Simulation summary

With DFT-LDA, we obtain for a WSe₂ monolayer covered by a parallel-oriented MoSe₂ monolayer in AbA BcB registry (first letter is the lowest site, anion sites in capitals, strained into a common cell, applied E⊥ = D/ε_0, positive toward the top layer, atoms fixed) (remark: not checked against measurements) an α⊥/(ε_0A) (electronic polarizability normalized by area A, slope of potential step vs. field) of 11.24 Å. With rev-vdW-DF2, we obtain for a 3-layer stack of H-MoTe2 in AbA BcB CaC stacking (stacking listed bottom to top, anions in uppercase, under an out-of-plane electric field D/ε0, positive pointing up, fixed atomic positions) (remark: not checked against measurements) an α⊥/(ε_0A) (electronic polarizability normalized by area A, slope of potential step vs. field) of 19.19 Å. With DFT-LDA, we obtain for a pair of identically oriented InSe monolayers stacked as AbbA BccB (stacking listed bottom to top, anions in uppercase, under an out-of-plane electric field D/ε0, positive pointing up, fixed atomic positions) (remark: not checked against measurements) an α⊥/(ε_0A) (electronic polarizability normalized by area A, slope of potential step vs. field) of 14.53 Å. With r2SCAN+rVV10, we obtain for a bilayer of α-In2Se3 (fourfold side down) on α-In2Se3 (fourfold side up) in AcBbA BcCaB stacking (sites lettered from the bottom, anions in capitals, in an applied vertical field D/ε0, positive upward, atoms held fixed) (remark: not checked against measurements) an α⊥/(ε_0A) (electronic polarizability normalized by area A, slope of potential step vs. field) of 16.82 Å. With r2SCAN+rVV10, we obtain for an antiparallel bilayer of HfS2 in AbC AcB stacking (sites lettered from the bottom, anions in capitals, in an applied vertical field D/ε0, positive upward, atoms held fixed) (remark: not checked against measurements) an α⊥/(ε_0A) (electronic polarizability normalized by area A, slope of potential step vs. field) of 9.28 Å. Calculations on a 4-layer MoSe₂ slab with stacking order AbA BcB CaC AbA (stacking listed bottom to top, anions in uppercase, under an out-of-plane electric field D/ε0, positive pointing up, fixed atomic positions) with HSE06 on r2SCAN+rVV10 geometries (remark: not checked against measurements) yield an α⊥/(ε_0A) (electronic polarizability normalized by area A, slope of potential step vs. field) of 22.15 Å. Calculations on an antiparallel bilayer of HfSe2 in AbC AcB stacking (sites lettered from the bottom, anions in capitals, in an applied vertical field D/ε0, positive upward, atoms held fixed) with rev-vdW-DF2 (remark: not checked against measurements) yield an α⊥/(ε_0A) (electronic polarizability normalized by area A, slope of potential step vs. field) of 10.57 Å.